Relaxed structures from a DFT study of a free-standing 1.17 nm thick (01-11) film of Ta2N (P-3m1); 15 atomic layers, both faces Ta-terminated and cut 0.18 Å above the next N layer

They can include metastable forms, forms that only their symmetry keeps from distorting, and reference structures, such as a clean host or a free molecule. Many lattices were held, and may come from another functional.

A film (5 N and 10 Ta atoms), relaxed in PBEsol:
15
Lattice="3.0754 0 0 1.5377 5.5731 0 0 0 24.7" pbc="T T F"
N 3.075 1.598 7.572
Ta 1.538 0.145 7.705
Ta 1.538 3.069 7.93
Ta 3.075 1.502 9.893
N 1.538 3.008 10.014
Ta 3.075 4.522 10.185
Ta 1.538 2.796 12.192
N 3.075 4.3 12.35
Ta 3.075 0.232 12.508
Ta 3.075 4.079 14.515
N 3.075 0.019 14.686
Ta 1.538 1.526 14.807
Ta 1.538 5.531 16.77
Ta 3.075 2.882 16.995
N 1.538 1.43 17.128

A film (5 N and 10 Ta atoms), relaxed in r2SCAN:
15
Lattice="3.0754 0 0 1.5377 5.5731 0 0 0 24.7" pbc="T T F"
N 3.075 1.602 7.54
Ta 1.538 0.135 7.668
Ta 1.538 3.087 7.89
Ta 3.075 1.498 9.889
N 1.538 3.013 9.996
Ta 3.075 4.535 10.157
Ta 1.538 2.79 12.202
N 3.075 4.3 12.35
Ta 3.075 0.237 12.498
Ta 3.075 4.065 14.543
N 3.075 0.015 14.704
Ta 1.538 1.529 14.811
Ta 1.538 5.513 16.81
Ta 3.075 2.892 17.032
N 1.538 1.425 17.16
